rev-vdW-DF2 run on the reaction SiH4* → SiH3* + H* on Si-terminated tetragonal MoSi2(112) precovered with 1.8 C6H6 per nm², 1.65 nm² cell finished: d(Si–H) at the transition state for the bond being cleaved = 1.57 angstrom, modulus of the imaginary harmonic frequency of the transition structure on a rigid slab = 205 cm-1, net QTAIM charge on the adsorbate in the transition state = -0.24 e, ZPE difference between transition state and initial state = -0.09 eV
LAK ΔSCF on r2SCAN geometries run on amorphous In-Ga-Zn oxide (In:Ga:Zn = 1:3:6), O atom (neighbours Ga at 1.79 Å (which has 4 O), Zn at 1.91 Å (4 O), Zn at 1.94 Å (4 O)), defect-free, quenched sample 6 (remark: not checked against measurements; a learned potential made the glass) finished: O 1s core-level shift (CLS) from the mean O binding energy in the pristine film = 0.12 eV